DFT results

r²SCAN run on cubic FrSnBr3 in Pm-3m, neutral native Fr interstitial (Fr_i), relative to the pure elements, supercell of 35 atoms (remark: doubtful) finished: ΔE_f = 0.09 eV
r²SCAN run on α-Ti finished: lattice parameter a = 2.936 Å, c = 4.635 Å; vs measured: a = 2.95, c = 4.68 Å (cph)
rVV10 run on Ta2PdSe6 in C2/m finished: electronic DOS in a window of about ±0.4 eV centered on the Fermi energy = 0.198 states/eV per atom
GGA-PBEsol run on tetragonal TiWPt2Si4 in P4/mmm, vanadium-for-Ti substitution, 1-in-4 replacement finished: substitutional energy = 0.89 eV
MS-PBEl run on TiNbSi4 in C2/m (remark: doubtful: it includes the strain energy of another functional's geometry) finished: formation enthalpy = -0.41 eV per atom
r²SCAN run on rhombohedral Hf2IrAl3 in R-3m, neutral Hf-on-Al antisite defect (Hf_Al), 24-atom simulation cell finished: average outward displacement of the defect's nearest neighbors = 0.060 Å, maximum host-atom displacement = 0.143 Å
r²SCAN run on orthorhombic NbRhNi2 in Pmmn, Pd-for-Rh substitution (Pd_Rh), 1-in-8 replacement finished: substitutional energy = 0.41 eV
GGA-PBEsol run on orthorhombic Cu3Pd3Au6In4 in Fmmm (remark: doubtful) finished: electronic DOS in a window of about ±0.4 eV centered on the Fermi energy = 0.358 states/eV per atom